{"formula": "Rh5Co", "sg": "P-3m1", "case": "+1% biaxial strain in the (0001) plane", "xc": "HSE06", "calculated energy gap [eV]": 0.0}
{"formula": "TiNb2Ge2", "sg": "P4/mbm", "xc": "PET-OMat-S (machine-learned potential)", "Hill shear modulus [GPa]": 94.03, "E_Hill [GPa]": 237.0, "c11 [GPa]": 276.1, "c12 [GPa]": 110.9, "c13 [GPa]": 110.7, "c33 [GPa]": 266.1}
{"formula": "Au5Bi2CoIn2", "sg": "P3m1", "xc": "r2SCAN", "remark": "doubtful", "N(E) within ~0.2 eV of EF [states/eV per atom]": 0.420}
{"formula": "Co8Nb3Ti", "sg": "P3m1", "xc": "WC", "remark": "doubtful: it includes the strain energy of another functional's geometry", "E_form [eV/atom]": -0.2}
{"formula": "NbZr3SnO10", "sg": "R3m", "xc": "MACE-MPA-0 (machine-learned potential)", "remark": "without LO-TO splitting", "highest Γ-point phonon frequency [cm⁻¹]": 613}
{"formula": "AgCrTa2", "sg": "P4/mmm", "xc": "revTPSS", "E_form [eV/atom]": 0.2}
{"formula": "Ti4TaC5", "sg": "I4/m", "case": "at 15 GPa", "xc": "LDA", "N(E) within ~0.2 eV of EF [states/eV per atom]": 0.218}
{"formula": "Hf2V2CN3", "sg": "Cmmm", "xc": "r2SCAN", "N(E) within ~0.2 eV of EF [states/eV per atom]": 0.479}
{"formula": "As2NbSn2Ti", "sg": "P4mm", "case": "under biaxial strain of +4.5% in the (001) plane, other dimensions fixed", "xc": "PBEsol", "calculated energy gap [eV]": 0.0}
{"formula": "CoNi5Si3", "sg": "I-4m2", "xc": "HSE12s", "N(E) within ~0.2 eV of EF [states/eV per atom]": 0.197}
{"formula": "CGa2GeNb4", "sg": "P-3m1", "xc": "r2SCAN", "mean atomic volume [Å3/atom]": 16}
{"formula": "Sr2AgCuS2F2", "sg": "P-4m2", "xc": "PBEsol", "electron effective mass [mₑ]": 0.32}
{"formula": "C13H11Br2N2Sb", "sg": "Cm", "case": "+1% biaxial strain in the (001) plane", "xc": "PET-MAD-S 1.6 (machine-learned potential)", "ΔE vs. the undeformed cell [meV/atom]": 0.085, "mean in-plane stress σ∥ (positive = tensile) [GPa]": 0.102}
{"formula": "Cd2GaLiS4", "sg": "I-4", "case": "biaxially strained by +4.5% in the (001) plane", "xc": "r2SCAN", "mean atomic volume [Å3/atom]": 23}
{"formula": "Mg3N2", "sg": "P-3m1", "case": "biaxially strained by -3% in the (11-20) plane", "xc": "MACE-MPA-0 (machine-learned potential)", "mean atomic volume [Å3/atom]": 11}
{"formula": "Fe2Co3Ge", "sg": "P-3m1", "xc": "BEEF-vdW", "calculated energy gap [eV]": 0.0}
{"formula": "Fr4AgBr3", "sg": "Cmmm", "xc": "SCAN0", "lowest photon energy hν with α ≥ 10 μm⁻¹ [eV]": 3.573, "reflectance at 589 nm [%]": 7.973, "n(589 nm)": 1.787, "imaginary part of the refractive index at 589 nm": 0.000, "n(193 nm)": 1.814, "imaginary part of the refractive index at 193 nm": 0.408}
{"formula": "AlCo3IrTi3", "sg": "C222_1", "xc": "EV93", "total magnetic moment per atom [μ_B/atom]": 0.4}
{"formula": "AsB2P", "sg": "R3m", "case": "biaxially strained by +1.2% in the (10-10) plane", "xc": "HSE06", "calculated minimum direct energy gap [eV]": 3.589, "hole eff. mass (directional harmonic avg.) [mₑ]": 0.253}
{"formula": "Ni3AgCuIn3", "sg": "Pmm2", "xc": "TM", "calculated energy gap [eV]": 0.0}
{"formula": "rock-salt InN", "case": "under biaxial strain of -2.4% in the (001) plane, other dimensions fixed", "xc": "PBEsol", "softest optical mode frequency at q = 0 (negative if unstable) [cm⁻¹]": 257.1}
{"formula": "Ru4Co2NiAl7", "sg": "C2/m", "xc": "PET-OMat-S (machine-learned potential)", "softest optical mode frequency at q = 0 (negative if unstable) [cm⁻¹]": 131.5}
{"formula": "In5Sn2", "sg": "C2/m", "case": "uniaxial [100] strain of +1.5%", "xc": "PBEsol", "ΔE vs. the undeformed cell [meV/atom]": 0.772, "stress along the uniaxial loading direction (positive for tension) [GPa]": 0.841}
{"formula": "Au4CoRu4", "sg": "I4/mmm", "case": "biaxially strained by -3.6% in the (100) plane", "xc": "MS0", "total magnetic moment per atom [μ_B/atom]": 0.5}